Simulation summary

When H loss from adsorbed AlH(CH<sub>3</sub>)<sub>2</sub> to give Al(CH<sub>3</sub>)<sub>2</sub>* and H* on the Al/Ir termination of IrAl(110) after preadsorption of 9.8 F atoms nm⁻² (A = 1.02 nm²) is calculated with harmonic transition-state theory on RPBE//rev-vdW-DF2 (remark: the surface itself rearranges; an adsorbed state may be short-lived; the layer has a lower arrangement that the search missed; the saddle has no imaginary mode on a rigid slab; the layer rearranges into a higher form than its reference, and a lower one may exist; the search may have missed a lower arrangement of the layer; may include a further rebuilding of the surface), the log10 of the backward rate constant in s⁻¹ (300 °C, per site at unit coverages) is 5.7.

We ran r2SCAN meta-GGA on a Ga atom (bonded to 5 O at 1.90 to 1.97 Å) in a-InGaO (In:Ga = 1:2) (sample 8, generated by quenching, no defect introduced) (remark: such values missed their lab check; a learned potential made the glass) and found that its quadrupole coupling C_Q of ⁷¹Ga is 14.8 MHz and its field-gradient asymmetry η is 0.46.

When an O atom (neighbours Ga at 1.83 Å (which has 5 O), Ga at 1.92 Å (5 O), Ga at 1.93 Å (5 O); 2.35 Å from the defect) at interstitial H (charge -1; as H on metal; nearest metals Ga at 1.6 Å, Ga at 2.0 Å, Ga at 2.7 Å, Ga at 2.9 Å and Ga at 2.9 Å) in am-Ga<sub>2</sub>O<sub>3</sub> is calculated with r2SCAN meta-GGA (remark: such values missed their lab check; a learned potential made the glass; usually not the lowest form at this charge), the quadrupole coupling C_Q of ¹⁷O is 5.36 MHz and the field-gradient asymmetry η is 0.14.

We ran PBEsol ΔSCF on r2SCAN+rVV10 geometries on a C atom (in a molecule with no bond to the surface; bonded to 3 H and N; C-N 1.45 Å; one of 7 alike) of intact adsorbed Sn(NMe2)4 on trimethylsilylated α-cristobalite SiO<sub>2</sub>(101) (2.4 OSiMe3/nm², 2.4 OH/nm²) (coverage 0.61 × 10¹⁴ cm⁻²) (remark: its lab check passed, but had no case like this; one of several forms of this termination; at best metastable, as a reacted form is lower) and found that its core-level C 1s binding energy (from the vacuum level of the adsorbate-free surface, calibrated to one measured line) is 290.40 eV.

When a defect pair of a scandium atom occupying an aluminum lattice site and the hydrogen interstitial in wurtzite AlN [No. 186] (spin magnetic moments of 0 and 1 μB in charge states +1 and 0, respectively, metastable in charge state +1) is calculated with HSE06 hybrid DFT (remark: one charge is never the lowest (negative U)), the mass-weighted displacement ΔQ between the charge states (+1/0) is 2.40 amu^½ Å and the largest displacement of an atom between the charge states (+1/0) is 0.98 Å.

We ran ωB97M-V/C-PCM//B3LYP-D4 on Hf–N bond scission by HCl(aq) in the HfF<sub>3</sub>-NH<sub>2</sub> cluster model of an oxidized Hf nitride surface (with 3 extra waters treated explicitly, 1 mol L⁻¹ preassembled etchant, metal first coordinates the incoming group) (remark: this method missed its lab check; includes the metal's uptake of water; the metal may hold too few waters) and found that its Gibbs energy of the reactant complex relative to the separated reactants (25 °C) is -209.8 kJ/mol, its Gibbs energy of the first transition state relative to the separated reactants (Hf-Cl forms, 25 °C) is -192.5 kJ/mol, its Gibbs energy of the intermediate relative to the separated reactants (with the bond whole and a new group other than water on the metal, 25 °C) is -215.6 kJ/mol, its Gibbs energy of the second transition state relative to the separated reactants (Hf-N breaks and H transfer, 25 °C) is -176.5 kJ/mol and its Gibbs energy of the product complex relative to the separated reactants (25 °C) is -232.9 kJ/mol.

When an adlayer of atomic H on Ir(100) (1.19 nm² cell) is calculated with r2SCAN+rVV10//rev-vdW-DF2, the mean formation energy per adsorbate (15.9 per nm², against H2(g)) is -0.78 eV, the mean formation energy per adsorbate (21.0 per nm², against H2(g)) is -0.70 eV and the mean formation energy per adsorbate (23.5 per nm², against H2(g)) is -0.65 eV.

We ran PBEsol on HSE06 geometries on a palladium atom occupying a silicon lattice site in 4H-SiC [No. 186] (4H polytype, Si(h) site, q = -1, S = 3/2, ~C_3v) and found that its net spin on all the C atoms is 1.69 electrons, its net spin on all the Pd atoms is 0.88 electrons and its net spin on all the Si atoms is 0.42 electrons.

When a surface Al atom (bonded to 3 O, and to C of the adsorbate; 0.5 Å above the adsorbate-free surface's top heavy atom) beside intact adsorbed C2H2 on bare α-Al<sub>2</sub>O<sub>3</sub> (0001) substrate (coverage 0.73 × 10¹⁴ cm⁻²) is calculated with r2SCAN+rVV10, the shortest bond length Al-O is 1.72 Å, the longest bond length Al-O is 1.93 Å and the bond length Al-C (to the adsorbate) is 1.92 Å.

When the reaction (MeCp)* → cyclo[C(CH2)CHCHCHCH]* + H* on Al-terminated D023-ZrAl3(110) is calculated with optB88-vdW//rev-vdW-DF2 (remark: not checked against measurements), the reaction energy (each species adsorbed separately) is 0.32 eV.

When the band of the antisymmetric C-H stretch of CH2 bonded to C and Ga (mixed with the antisymmetric C-H stretch of CH3 bonded to C; one mode per cell) at the reacting site after the step O-H* + GaEt3 → O-GaEt2* + C2H6 on hydroxyl-terminated monoclinic HfO<sub>2</sub>(-111) with 2.3 terminal and 2.3 bridged OH per nm² (simulation cell of 1.3 nm²) is calculated with r2SCAN+rVV10 (remark: such values missed their lab check in r2SCAN+rVV10; the product may have lower forms), the harmonic wavenumber is 3041 cm-1, the anharmonic wavenumber (Morse estimate) is 2907 cm-1 and the harmonic wavenumber with D in place of H is 2251 cm-1.

When an O atom (neighbours Zn at 1.96 Å (which has 3 O), Zn at 2.02 Å (4 O), In at 2.19 Å (6 O), Ga at 2.23 Å (6 O), In at 2.37 Å (4 O); 3.15 Å from the defect) at an O vacancy with one H 3.1 Å away (charge 0; as H on metal; the missing O was bonded to 2 Ga and 1 Zn; the metals nearest to the vacant site are In at 1.9 Å, Zn at 2.2 Å, Ga at 2.7 Å, In at 3.0 Å and Ga at 3.1 Å) in amorphous multicomponent oxide with In, Ga and Zn cations in a mole ratio of 1:1:2 is calculated with r2SCAN meta-GGA (remark: a learned potential made the glass; it may ionize in a larger cell; this form is never the stable one in HSE06), the net s spin on the atom (in its PAW sphere) is 0.011 electrons and the net p spin on the atom (in its PAW sphere) is 0.087 electrons.